Calculated properties

When a single Co atom adsorbed at the B step edge (triangular microfacet) of Ir(111) is calculated with r²SCAN+rVV10 (remark: this method missed its lab check on barriers), the Ed on the upper terrace (hop mechanism) is 0.204 eV, the step-edge diffusion barrier (hopping along the step's foot) is 0.567 eV, the step-down diffusion barrier via the hopping mechanism, relative to the upper-edge site is 0.403 eV, the Ehrlich-Schwoebel (ES) barrier, hopping mechanism, as descent saddle minus terrace saddle is 0.222 eV, the Eex for descent of the step (from the upper edge) is 0.775 eV and the Ehrlich–Schwöbel barrier via atomic exchange (saddle-point energy at the step minus that on the terrace) is 0.594 eV. When the reaction Mo(HBr)NBr2* → MoNBr2* + HBr* on Mo/N-terminated β-Mo2N(001) is calculated with harmonic transition-state theory on rev-vdW-DF2 (remark: this method missed its lab check on barriers; the saddle has no imaginary mode on a rigid slab), the log10 of the backward rate constant in site⁻¹ s⁻¹ at 300 °C and unit coverages is 11.5. We ran hybrid DFT (HSE06) on an O vacancy near the interface of HfO2 on GaN(0001) (0.8 Å into the amorphous HfO2 from interface 1, the Ga face, (0001), of GaN against HfO2) (remark: one site in one model; one charge is only metastable; this method missed its lab check) and found that its Fermi level position above the GaN VBM where the stable charge state changes between -1 and -2 is 4.24 eV. When a scandium substitutional on aluminum (Sc(Al)) in alpha-Al2O3 [R-3c] (charge +1, spin 1/2, about C1 symmetry, nucleus: Sc with 6 O at 1.98 to 2.12 Å, part of the defect, 4.29 Å from the atom with the most spin) is calculated with r²SCAN on HSE06 geometries (remark: not checked against measurements), the ⁴⁵Sc quadrupolar coupling constant CQ is -18.7 MHz. We ran HSE06 at r²SCAN's lattice on S on C's site next to S on C's site in C [Fd-3m] (charge -1, Cs symmetry) and found that its interatomic distance d_S–C from the defect S, averaged over 2 adjacent C atoms is 1.653 angstrom. We ran r²SCAN+rVV10 on a C atom (bonded to 2 O and C) of intact adsorbed acetic acid on bare zinc-blende ZnS(110) (coverage 0.82 per nm²) and found that its minimum C–O bond length is 1.23 angstrom, its distance from C to its farthest bonded O neighbor is 1.32 angstrom, its C–C bond length is 1.49 angstrom and its height z (z = 0 at the top heavy atom of the adsorbate-free surface) is 2.1 angstrom. When SiH3CH3_ad on the Si termination of tetragonal MoSi2(112) already bearing Cl adatoms at an areal density of 8.1 nm⁻² (1.24 nm² surface supercell) is calculated with RPBE//rev-vdW-DF2 (remark: the same calculation in rev-vdW-DF2 missed its lab check on clean surfaces; the surface itself rearranges; the layer has a lower arrangement that the search missed; may include a further rebuilding of the surface), the energy of adsorption (negative = exothermic) is 0.31 eV and the change in adsorption energy relative to the clean surface (positive = weaker binding) is 0.17 eV. When interstitial O in 3C-SiC [F-43m] (neutral) is calculated with r²SCAN + T-matrix (remark: not checked against measurements; rough, as an atom is too loosely held to be harmonic), the lowest resonance frequency of phonon scattering from scattering phase shifts, sharp and broad resonances alike is 0.82 THz. We ran hybrid DFT (HSE06) on a rhenium substitutional on tungsten (Re(W)) in WO3 (tungsten oxide) [P2_1/c] and found that its r_min(Re–O), charge state q = +1 is 1.71 angstrom, its Δr(Re) from the lattice site, q = +1 is 0.05 angstrom, its r_min(Re–O), charge state q = 0 is 1.70 angstrom, its Δr(Re) from the lattice site, q = 0 is 0.10 angstrom, its r_min(Re–O), charge state q = -1 is 1.70 angstrom and its Δr(Re) from the lattice site, q = -1 is 0.14 angstrom. When the reaction Fe* + 2 Cl* + HI(g) → Fe vacancy + FeClI(g) + HCl(g) at a top Fe atom (originally bonded to 5 Cl) on FeCl2 (10-14) (surface unit cell of 1.50 nm²) is calculated with rev-vdW-DF2//r²SCAN+rVV10 (remark: r2SCAN+rVV10 missed its lab check on which materials etch; includes a rearrangement of the surface; its electronic state is in doubt; the vacancy's form may be peculiar to r2SCAN+rVV10), the energy of the overall reaction per atom removed is 1.42 eV. We ran transition-state theory with Eckart tunneling on r²SCAN-D4//ωB97X-D3(BJ) on the protolytic elimination of HCl from MoOCl4 + PH3 to form MoO(PH2)Cl3 in the gas phase (remark: the same calculation in ωB97M-V missed its lab check on rates) and found that its log₁₀ of the rate coefficient in cm³ molecule⁻¹ s⁻¹ at 100 °C in the high-pressure limit is -21.6, its log₁₀ of the rate coefficient in cm³ molecule⁻¹ s⁻¹ at 200 °C in the high-pressure limit is -19.9, its log₁₀ of the rate coefficient in cm³ molecule⁻¹ s⁻¹ at 300 °C in the high-pressure limit is -18.8 and its log₁₀ of the rate coefficient in cm³ molecule⁻¹ s⁻¹ at 400 °C in the high-pressure limit is -17.9. When the sulfur-vacancy pair (S(O)–V(O)) in alpha-quartz SiO2 [P3_221] (charge -1, spin 1/2, about C1 symmetry, nucleus: Si with 3 O at 1.62 to 1.63 Å and 1 S at 2.07 Å, 3.59 Å from the atom with the most spin) is calculated with PBEsol on HSE06 geometries (remark: a lower, rearranged state exists; the isotropic part lacks core polarization), the A_iso(²⁹Si) is -31.0 MHz and the anisotropic HF interaction constant b for ²⁹Si (defined by A∥ = a + 2b) is -1.57 MHz. We ran rev-vdW-DF2 on r²SCAN+rVV10 geometries on the reaction Hf-O + H2 → Hf-H + H-O of one molecule with one Hf-O bond in amorphous Hf2Si2O5N2 (at one 2.17 Å bond picked as typical, with the attacked Hf bonded to 6 O and 1 N, and the leaving O to 1 Si and 2 Hf at angles of 98° and 121° to the bond) (remark: barely checked against measurements; a learned potential made the glass; other bonds change too; probably about 0.2 eV too low, to judge by coupled cluster on molecules; the search is unsure in glasses with a metal; includes the molecule's move from another atom, where it may react more easily; the attacked bond doesn't fully break) and found that its activation energy relative to the molecule's lowest-energy state next to the bond is 1.62 eV. We ran DFT (r2SCAN) on vacancy-assisted aluminum migration in Mo3Si (molybdenum silicide) [Pm-3n] (substitutional on the Mo site, paired with V_Mo) (remark: this method missed its lab check; an upper bound) and found that its extrinsic diffusion activation energy (fixed vacancy concentration) is 2.16 eV. We ran rev-vdW-DF2 on r²SCAN+rVV10 geometries on one H atom on a free-standing h-BN sheet, one layer thick, with a Stone–Wales bond-rotation defect (faces of the relaxed defect differ, and one is labelled the upper face) (remark: r2SCAN+rVV10 missed the one such barrier measured; the atom heals the defect; partly strain, at r2SCAN+rVV10's lattice constant) and found that its TS energy for crossing the sheet (free-atom reference) is 0.31 eV, its energy at the penetration saddle point, ½ H2 reference is 2.73 eV and its energy at the highest point of the path through the sheet, relative to an adatom on the pristine sheet is 0.38 eV. When an O atom (neighbours In at 2.10 Å (which has 5 O), In at 2.15 Å (3 O), In at 2.20 Å (6 O); 3.15 Å from the defect) at an O vacancy (charge 0; the missing O was bonded to 3 In; nearest metals In at 1.6 Å, In at 2.0 Å, In at 2.4 Å, Zn at 3.1 Å and In at 3.5 Å) in a-In-Zn-O (cation ratio In:Zn = 2:1) is calculated with DFT (r2SCAN) (remark: such values missed their lab check; a learned potential made the glass), the C_Q(¹⁷O) is 5.43 MHz and the electric field gradient asymmetry parameter is 0.54. We ran harmonic transition-state theory on rev-vdW-DF2 on the reaction Zr(CH3O)(MeCp)2(CH3)* → Zr(cyclo[C(CH2)CHCHCHCH])(CH3O)(MeCp)(CH3)* + H* on Al-terminated D023-ZrAl3(110) (remark: this method missed its lab check on barriers) and found that its log10 of the forward rate constant in s⁻¹ at 200 °C is -2.4, its log10 of the forward rate constant in s⁻¹ at 300 °C is 0.2, its log10 of the forward rate constant in s⁻¹ at 400 °C is 2.1, its log10 of the backward rate constant in site⁻¹ s⁻¹ at 300 °C and unit coverages is -0.4 and its log₁₀ of the surface reaction probability per collision from the gas phase at 300 °C is -9.0. When CuI(ads) on θ-CuAl2(001) (Al-term., 21.9 Cu/nm² preadsorbed) (1.46 nm² surface supercell) is calculated with rev-vdW-DF2 (remark: the surface itself rearranges; the layer rearranges into a lower form than its reference; an adsorbed state may be short-lived; it may split as it lands; the layer has a lower arrangement that the search missed; the layer is metastable), the shortest Cu_ads–Cu_surf distance is 2.42 angstrom, the nearest-neighbour Cu_ads–Al_surf distance is 2.70 angstrom, the nearest-neighbour I_ads–Cu_surf distance is 2.66 angstrom and the Cu–I bond length in the adsorbate is 2.69 angstrom. When the reaction Hf(CF3COO)3* + Cl* + CF3COOH(g) → Hf(CF3COO)4* + HCl(g) at a top Hf atom (originally bonded to 4 O and 3 Cl) on m-HfO2(-111) chlorinated to 9.2 Cl per nm² (surface unit cell of 1.31 nm²) is calculated with ωB97M-V//r²SCAN+rVV10 (remark: not checked against measurements; includes the strain of a crowded layer; may include a rearrangement of the surface), the ΔE_uptake of the ligand is -0.20 eV. We ran harmonic transition-state theory on r²SCAN+rVV10//rev-vdW-DF2 on the reaction CH2CHCHC* → CHCHCHC* + H* on Rh(100) (remark: the same calculation in rev-vdW-DF2 missed its lab check on barriers) and found that its log10 of the forward rate constant in s⁻¹ at 200 °C is 10.4, its log10 of the forward rate constant in s⁻¹ at 300 °C is 10.9, its log10 of the forward rate constant in s⁻¹ at 400 °C is 11.2 and its log10 of the backward rate constant in site⁻¹ s⁻¹ at 300 °C and unit coverages is 7.8. We ran ωB97X-D3(BJ) on gaseous GeCl3OCH(CH3)2 and found that its net dipole moment is 2.09 D. We ran DFT (r2SCAN) on one Br atom captured by the Ru monovacancy in RuSi (ruthenium silicide) [Pm-3m] (Br coordinated by 8 Si and 4 Ru, vacancy formation energy included, Br referenced to Br2 gas and removed Ru to elemental Ru) (remark: not checked against measurements) and found that its dissolution energy neglecting zero-point vibrations is 7.93 eV and its dissolution energy including zero-point vibrational energy is 7.95 eV. When bulk AlP (F-43m) in which 1.56% of the phosphorus sites are occupied by sulfur (impurity density 3.8×10²⁰ cm⁻³) (without spin-orbit coupling, periodic arrangement of neutral dopant atoms, undoped bulk r2SCAN cell dimensions) is calculated with TASK on r²SCAN geometries (remark: the same calculation in HSE06 missed its lab check), the calculated doped-minus-undoped band gap difference using the host-like band edges is -0.024 eV. When a beryllium substitutional on aluminum (Be(Al)) in wurtzite AlN [P6_3mc] (total magnetic moment 1 μB for q = 0 and 0 μB for q = -1) is calculated with hybrid DFT (HSE06) (remark: such values missed their lab check), the effective harmonic phonon energy of the q = 0 potential energy curve in the 0/-1 configuration coordinate diagram is 46 meV, the ΔE_rel at q = -1, initial geometry q = 0 is 1.29 eV, the electron–phonon coupling strength (Huang–Rhys factor) in charge state -1, from the geometry of charge state 0 is 19, the effective harmonic phonon energy of the q = -1 potential energy curve in the 0/-1 configuration coordinate diagram is 64 meV and the 0 K emission peak width (FWHM) for capture of a CBM electron by the 0 charge state is 0.56 eV. We ran HSE06 ΔSCF on r²SCAN+rVV10 geometries on a Si atom (in SiH3; bonded to 3 H, and to Si of the surface) of reacted Si2H6 (split into SiH3 (on Si) and SiH3 (on Ge)) on bare Si0.5Ge0.5(100), with buckled dimers (p(2×2)) (coverage 0.82 per nm²) (remark: not checked against measurements; one random arrangement of the alloy; other products may be lower) and found that its Si 2p3/2 core-electron binding energy shift (ΔCEBE) relative to Si bound to 3 H and Si in an isolated Si2H6 molecule is -1.80 eV. When gaseous Os(OH)4 (name: tetrahydroxoosmium) is calculated with binary-encounter-Bethe (BEB) theory on G0W0 levels//ωB97X-D3(BJ) (remark: not checked against measurements; a ground state's spin is unsure), the electron-impact ionisation rate coefficient for Maxwellian electrons at kT = 2 eV is 3.4e-16 m³/s, the electron-impact ionisation rate coefficient for Maxwellian electrons at kT = 3 eV is 2.7e-15 m³/s, the electron-impact ionisation rate coefficient for Maxwellian electrons at kT = 5 eV is 1.8e-14 m³/s and the electron-impact ionisation rate coefficient for Maxwellian electrons at kT = 10 eV is 9.2e-14 m³/s. When the reactant complex of the gas-phase protolysis NbH3Cp2 + HCl → NbH3CpCl + CpH (spin-zero state) is calculated with ωB97X-D3(BJ), the Nb–C distance (bond broken in the reaction) is 2.37 angstrom, the MBO of the Nb–C bond that breaks in the reaction is 2.08, the H–Cl distance (bond broken in the reaction) is 1.32 angstrom, the MBO of the H–Cl bond that breaks in the reaction is 0.86, the r_Nb–Cl (bond formed during the reaction) is 4.01 angstrom and the bond order (Mayer) of the Nb–Cl bond formed on going from reactants to products is 0.06. We ran transition-state theory with Eckart tunneling on PBE0-D3(BJ)//ωB97X-D3(BJ) on the gas-phase ligand exchange GeH3Cl + BH3 → GeH4 + BH2Cl (remark: not checked against measurements) and found that its log₁₀ of the rate coefficient in cm³ molecule⁻¹ s⁻¹ at 100 °C in the high-pressure limit is -16.5, its log₁₀ of the rate coefficient in cm³ molecule⁻¹ s⁻¹ at 200 °C in the high-pressure limit is -15.7, its log₁₀ of the rate coefficient in cm³ molecule⁻¹ s⁻¹ at 300 °C in the high-pressure limit is -15.2 and its log₁₀ of the rate coefficient in cm³ molecule⁻¹ s⁻¹ at 400 °C in the high-pressure limit is -14.7. When a Hf atom (bonded to 6 O at 2.03 to 2.22 Å; 5.2 Å into the amorphous HfO2 from the electrode's outer plane) in a stack of amorphous HfO2 between TiN(111) electrodes with 5.2 more O per nm² is calculated with DFT (r2SCAN) (remark: one small model of the interface; the stack has a lower, rebuilt form), the ground-state Bader charge of Hf is 2.39 e. We ran DFT (r2SCAN) on an As dangling bond (backed by one As, one Ga and one In) near the interface of Al2O3 on As-terminated In0.5Ga0.5As(001) (1.4 Å into the In0.5Ga0.5As from interface 2, the lower As-terminated (001) face of In0.5Ga0.5As against Al2O3, total charge 0, reaction: As-H + H2O → As-OH + H2) (remark: one path at one site in one model; an end point may not be fully relaxed; may include a change elsewhere in the stack; more than one step, with one saddle converged; not checked against measurements) and found that its Ea,rev is 0.45 eV. When an As-vacancy defect near the interface of pseudomorphically strained Al0.25Ga0.75As on GaAs(001) (6.4-Å depth into GaAs relative to interface 1, bonded to 4 Ga atoms) is calculated with hybrid DFT (HSE06) (remark: one site in one model; the defect moves or rebonds away from this site), the total spin magnetic moment (q = -3) is 0.00 μB and the shortest Ga–Ga internuclear distance across the vacancy with defect charge q = -3 is 2.41 angstrom. We ran HSE06 on r²SCAN geometries on an O atom (bonded to 1 Ga and 3 Zn; 3.38 Å from the defect) at an O vacancy (charge 0; the missing O was bonded to 2 Ga and 2 Zn; nearest metals Zn at 2.1 Å, Ga at 2.2 Å, Ga at 2.2 Å, Zn at 2.3 Å and Ga at 3.5 Å) in a-Ga-Zn-O (cation ratio Ga:Zn = 2:1) (remark: such values missed their lab check; a learned potential made the glass; the sign means little, as η is near 1) and found that its C_Q(¹⁷O) is 1.29 MHz.